First-principles data

CaMg2Ag2Sn2 (space group #166) by DFT (r2SCAN) → imaginary dielectric function ε_2 (interband only) at 0.5 eV 8.5, imaginary dielectric function ε_2 (interband only) at 0.75 eV 3.3, imaginary dielectric function ε_2 (interband only) at 1 eV 5.3, imaginary dielectric function ε_2 (interband only) at 1.25 eV 10, imaginary dielectric function ε_2 (interband only) at 1.5 eV 16, imaginary dielectric function ε_2 (interband only) at 2 eV 21
Sr5Al3F19 (space group #87) by hybrid DFT (HSE06) → computed electronic band gap 9.30 eV
Li4Y3PuTe8 (space group R-3m) by r2SCAN+rVV10 shifted to the HSE06 gap → computed absorption threshold measured from the band-gap energy 0.14 eV, direct optical absorption onset E_onset at 10 μm⁻¹ 2.73 eV, 589 nm absorption coefficient due to k-conserving transitions 5.2 per μm, ideal solar cell efficiency for a 0.5 μm thick absorber with direct absorption only 28.7 %
Cs3Sc2NpSe6 (space group #12) by r2SCAN+rVV10 → CBM effective mass 0.58 m₀
In3Te3I (space group #62) by r2SCAN+rVV10 → per-atom electron population of the occupied In(5s) states 1.2, In 5s-band center vs. VBM (occupied states) -5.30 eV, per-atom electron population of the occupied In(5p) states 1.8, per-atom electron population of the occupied Te(5s) states 1.7, Te 5s-band center vs. VBM (occupied states) -10.55 eV, per-atom electron population of the occupied Te(5p) states 4.2
Ni6GaSn (space group #123) by DFT (r2SCAN) → density of states at the Fermi level with spin-orbit coupling 0.43 per eV per atom
ordered MnAs0.75P0.25 (space group #25) by DFT (r2SCAN) → ΔE_f -0.46 eV per atom
SrMgPd2In4 (space group #38) by DFT (r2SCAN) → average volume per atom 22.6 Å³ per atom